First-principles data

- H–Si(100)(2×1) with one Si–H bond per dimer atom, band of the antisymmetric Si-Cl stretch of Cl bonded to Si (one mode per cell) at the reacting site after the step Si-H* + Si(nPr)Cl3 → Si-Si(nPr)Cl2* + HCl, A$_{cell}$ = 1.2 nm²: rev-vdW-DF2 (remark: not checked against measurements; the product may have lower forms) absolute IR intensity A per cell (E-field perpendicular to the surface) 3.6 km/mol
- amorphous SiO$_2$ with 4.1 OH/nm², band of the umbrella of SiH3 bonded to O (one mode per cell) at the reacting site before the step O-H* + O-SiH3* → (O)2SiH2* + H2 (earlier: SiH3(NiPr2) binds at O-H and loses NiPr2 as HNiPr2), A$_{cell}$ = 1.5 nm²: r2SCAN+rVV10 (remark: not checked against measurements; one small patch, and a learned potential made the glass) absolute IR intensity A per cell (E-field perpendicular to the surface) 69 km/mol
- β-Si3N4(0001) with 6.0 Si-H and 6.0 NH per nm², band of the N-H stretch of NH bonded to two Si (9 modes per cell), 1.5 nm² cell: r2SCAN+rVV10 (remark: not checked against measurements) absolute IR intensity A per cell (E-field perpendicular to the surface) 49 km/mol
- hydroxylated m-HfO$_2$($\bar{1}$11) surface (OH coverage: 2.3 nm⁻² terminal, 2.3 nm⁻² bridging), band of the bend of OH bonded to two Hf (mixed with the Hf-O stretch of OH bonded to two Hf; the 3rd highest in wavenumber of 3 such; one mode per cell) at the reacting site before the step O-HfCl3* + H2O → O-HfCl2(OH)* + HCl (earlier: HfCl4 binds at O-H and loses Cl as HCl), A$_{cell}$ = 1.3 nm²: DFT (PBEsol) (remark: not checked against measurements) absolute IR intensity A per cell (E-field perpendicular to the surface) 29 km/mol